DFT results

compound & space group & system & method & result \\
\hline
cubic Laves phase SrPd2 & - & - & DFT (LDA) & computed band gap 0.00 eV \\
RbN2 & I4/mmm & in the RbO2 lattice & PBE+D3 & single-crystal elastic constant C44 3.56 GPa \\